Simulation summary

| Compound | Symmetry | System | Method | Remark | Result |
|---|---|---|---|---|---|
| SnGeSSe3 | P-1, No. 2 | tellurium substituting for selenium (Te_Se) (site 1 of 3), 1 out of 12 | LDA | doubtful: it includes the strain energy of another functional's geometry | substitution energy 0.35 eV |
| hafnium zirconium boride (HfZrB4) | P6/mmm, No. 191 | (11-20) facet, d_slab = 4.7 Å | r²SCAN | - | density of states within about 0.2 eV of the Fermi level 0.361 states/eV per atom |